Simulation summary

formula & space group & method & result & measured \\
\hline
NbS4 & P-1 & HSEsol & theoretical band gap 1.37 eV & - \\
orthorhombic Ga2NiNd & Cmmm, No. 65 & GGA-PBE & density 7.37 g/cm³; energy above competing phases -28 meV/atom; states at Fermi level 0.62 per eV per atom & - \\
monoclinic Au4CuTlS3 & Cc, No. 9 & r2SCAN+rVV10 & net magnetic moment 0.00 μB/atom & - \\
Rb2BeCl4 & P21/m & GGA-PBE & theoretical band gap 5.17 eV & - \\
triclinic Ba3Ti2O8 & P1, No. 1 & r²SCAN & net magnetic moment 0.00 μB/atom & - \\
FeI2 & P-3m1 & r2SCAN+U+rVV10 & largest atomic moment 3.65 μB; magnetisation 0.00 T; lead of parallel spins over the best other order -2 meV per magnetic atom & ordered moment = 3.7 μB (CdI2 type, for Fe) \\
RbClF4 & I4/mcm & r²SCAN & formation energy -1.54 eV/atom & - \\
RbAcGeSe4 & P21 & r2SCAN+rVV10 & volume 31.6 Å³/atom & - \\
HgB2O3F2 & C2 & r2SCAN+rVV10 & formation energy -2.22 eV/atom & - \\
monoclinic FeClF2 & Cc, No. 9 & r2SCAN+U & largest atomic moment 3.97 μB; magnetisation 0.00 T; lead of parallel spins over the best other order -125 meV per magnetic atom & - \\
Na2BaHgP2 & Pmc21 & r2SCAN+rVV10 & theoretical band gap 0.30 eV & - \\
tetragonal LuNaRb2Br6 & I4/m, No. 87 & r²SCAN & electronic permittivity by r2SCAN 2.92 & - \\